Calculated properties

Compound	Space group	Case	Theory	Remark	Result
HfO2/SiO2 on Si0.75Ge0.25(001) strained to Si	-	Si atom (bonded to 4 Si at 2.38 to 2.39 Å; 1.6 Å into the Si0.75Ge0.25 from the Si0.75Ge0.25/SiO2 interface at the channel's lower face) in a stack	PBEsol ΔSCF on HSE06 geometries	atoms' shifts narrowly missed their lab check; one small model of the interface; the alloy is an ordered stand-in; the frozen core made Si's shifts 12% too large in test molecules	Si 2p core-electron binding energy shift (ΔCEBE), with the Si₀.₇₅Ge₀.₂₅ interior average set to zero -0.10 eV; initial-state shift ΔE_B of the Si 2p level relative to its mean in the interior of the Si₀.₇₅Ge₀.₂₅ -0.20 eV; ΔBE(Si 2p) from final-state screening (vs. Si₀.₇₅Ge₀.₂₅ interior average) 0.10 eV
rock salt GaN with Zn on 12.5% of the cation sites and compensating vacancies on 4.17% of the N sites	-	stress-free, one quasi-random Ga42Zn6N46 cell	DFT (LDA)	the same calculation in r2SCAN+rVV10 missed its lab check	relative energy with respect to the wurtzite phase 742.2 meV per formula unit
(2×1) Si(100) with H on every dimer atom, one each, after 1.7 nm⁻² of the H is displaced by F	-	removal of one surface atom as SiF2(g), 1.18 nm² cell	HSE06//r²SCAN+rVV10	not checked against measurements; an upper bound	energy of removal at the most favourable site found, using surface ligands where any are needed 5.38 eV
wurtzite GaN	P63mc	interstitial H, charge -1, C3v symmetry	PBEsol at r²SCAN's lattice	-	⟨d(H–Ga)⟩ over 3 Ga neighbors of the defect H 1.840 angstrom